1. CdI2-type hafnium(IV) selenide, two-dimensional (2D) nanosheet, number of layers: 4: rev-vdW-DF2 hole eff. mass (directional harmonic avg.) 0.177 m_0
2. W2Ta2CN3 [No. 156]: r²SCAN N(E) within ~0.4 eV of E_F 0.220 states/eV per atom